* PbSn (R-3m), biaxial ε_∥ = -3%, (10-10) plane: GGA-PBEsol DOS within ~0.2 eV of E_F 0.509 states/eV per atom, mean magnitude of the group velocity on the Fermi surface 13.68 10⁵ m/s, average in-plane stress (σ_xx + σ_yy)/2 (tensile > 0) -1.046 GPa